DFT results

| Compound | Case | Theory | Kinetic energy of the HfF3 along the normal (at 92.49 fs) [eV] | Kinetic energy of the HfF3 along the normal (at 109.76 fs) [eV] | Kinetic energy of the HfF3 along the normal (at 129.3 fs) [eV] | Kinetic energy of the HfF3 along the normal (at 148.64 fs) [eV] | Kinetic energy of the HfF3 along the normal (at 173.13 fs) [eV] | Kinetic energy of the HfF3 along the normal (at 197.13 fs) [eV] |
|---|---|---|---|---|---|---|---|---|
| rearranged form of bare monoclinic HfO2(001), then modified (O replaced by 2 F: 2.8 per nm²) | recoil ejection of HfF3 from the surface, kick along the outward normal to the group HfF3 as a whole with ligands that it shared with its neighbours, which has 4 Hf-O and 3 F-Hf bonds to the surface and whose Hf lies 1.60 Å below the highest atom, 1.06 nm² cell at 0 K, one trajectory after a recoil of 30.52 eV | r2SCAN molecular dynamics | 10.34 | 9.14 | 7.83 | 6.52 | 5.07 | 4.01 |